{"compound": "amorphous InGaZnO4 of low density (4.75 g/cm³)", "system": "O atom (bonded to 2 In and 1 Ga at 1.82 to 2.16 Å), defect-free, quenched sample 7", "method": "r²SCAN with semicore states", "remark": "such values missed their lab check; a learned potential made the glass", "quadrupole coupling C_Q of ¹⁷O [MHz]": 4.91}